Calculated properties

Within HSE, HfPtNiIn (F-43m) is found to have a computed band gap Eg of 0.00 eV.
TaRu5 (Cmmm) was studied in HSE, where its lowest optical phonon frequency at Γ (imaginary shown as negative) equals 95.19 cm-1.